Simulation summary

1. Pt(111), with a quarter layer of O in fcc hollows (2×2), reaction RuCp2 → C10H9Ru* + H* (dissociative adsorption), 1.07 nm² cell: r2SCAN+rVV10 (remark: its electronic state is in doubt; the saddle covers only a later part of the step) QTAIM (Bader) charge of the reacting Pt atom at the transition state 0.21 e, QTAIM (Bader) charge of the reacting O atom at the transition state -0.78 e, QTAIM (Bader) charge of the reacting C atom at the transition state -0.12 e, QTAIM (Bader) charge of the reacting H atom at the transition state 0.05 e